Ga₃AgBa (space group I4mm), (001) biaxial strain, ε = +0.8% by r2SCAN+D3(BJ) → density of states within about 0.2 eV of the Fermi level 0.395 states/eV per atom, energy relative to the unstrained cell 0.424 meV/atom, mean in-plane stress, positive in tension 0.573 GPa
Si₅C₃ (space group I4̄2m), +1.5% [001] uniaxial strain by SCAN → calculated smallest direct gap 0.468 eV
Au₂AgPd₉ (space group P3̄m1) by DFT-PBEsol → bulk modulus 192 GPa
Sr₂BaS₃ (space group Immm) by N12 → calculated smallest direct gap 2.565 eV